Calculated properties

Q: What does rev-vdW-DF2 give for Zr2Pt2Te3Se5 in Pm (-0.8% uniaxial strain along [010])?
A: The electronic density of states near the Fermi level (within about 0.4 eV) is 0.259 states/eV per atom, the E_strained − E_unstrained is 0.489 meV/atom and the tension-positive uniaxial stress is -0.761 GPa.

Q: What does DFT (PBEsol) give for HfZr6In in Cmmm (Cmmm order) (remark: doubtful: it relaxed to a cell whose proportions differ from the given one's by over 8%)?
A: The electronic density of states near the Fermi level (within about 0.4 eV) is 1.222 states/eV per atom and the ΔE vs. P4/mmm order is 10.64 meV/atom.